Calculated properties

LaNiGe (Pnma)
functional: DFT-r2SCAN
magnetization M: 0.00 μ_B/atom

tetragonal potassium hexafluoroantimonate (No. 132)
functional: DFT-r2SCAN
formation energy from the elements: -2.77 eV atom⁻¹

Ba3Al3Si (Imm2), (001) surface
functional: RPBE
dissociative adsorption barrier of gas-phase NH₃ (RPBE): 0.42 eV
ΔE‡(NH₃* dissociation, RPBE): 0.80 eV
DFT-RPBE transition state energy for dissociative chemisorption of NH₃: 0.42 eV
adsorption energy of intact NH₃ (RPBE): -0.38 eV
E_ads(dissociated NH₃, adjacent fragments, RPBE): -0.70 eV

ScAlO₃ (scandium aluminate) (No. 185)
functional: DFT-r2SCAN
magnetization M: 0.00 μ_B/atom

4H polytype of SiC containing 10^18.8 Al dopant atoms/cm³ after growth at 2200 °C with anion share 1
functional: HSE06 defect energies in mass action
log10 of the hole concentration in cm⁻³: 17.65
log10 of the compensating charge concentration in cm⁻³: 14.34
supersaturation in energy terms: -1.31 eV

1-µm-thick GeSi layer doped at 1 × 10¹⁵ cm⁻³
functional: band-to-band tunnelling in the simulated diode, from HSE06-matched PBE bands
remark: an upper limit
common logarithm of the tunnelling current at the onset of breakdown: -20 A/cm²

(01-12) TcPt₃B surface (No. 156)
functional: DFT-r2SCAN
surface formation energy: 1.62 J/m^2

Zn center in GaN
functional: HSE06 multiphonon capture (equal parabolas, linear coupling) plus radiative capture
log₁₀ of the hole capture coefficient Cp: -5.22 cm³/s

Si: silicon with 1 B and 1 Sn added, and 3 Si removed, in charge state −1, structure 543c0b
functional: PBEsol
E_rel (start = 0): -0.72 eV

TlCu₃S₂ (No. 164)
functional: DFT-HSE06
calculated energy band gap: 1.59 eV

AgTaO₃ (silver tantalate) (No. 167)
functional: DFT-r2SCAN
formation energy from the elements: -2.23 eV atom⁻¹

LiZnPS₄ (lithium zinc thiophosphate) (No. 82)
functional: r2SCAN+rVV10
formation energy from the elements: -0.79 eV atom⁻¹

(221) BaPb₃ surface (No. 221)
functional: r2SCAN+rVV10
surface formation energy: 0.59 J/m^2

SrIr₂Si₂ (No. 139)
functional: DFT-r2SCAN
ρ: 9.84 g/cm³
energy above the lowest-energy combination of other phases: -122 meV per atom
energy of cohesion: 6.03 eV atom⁻¹
density of states at the Fermi level: 0.24 per eV per atom

(110) WSi surface (No. 129)
functional: DFT-PBE
electron work function: 4.49 eV

LuRuSi (No. 129)
functional: DFT-r2SCAN
cell volume per atom: 18.3 Å^3/atom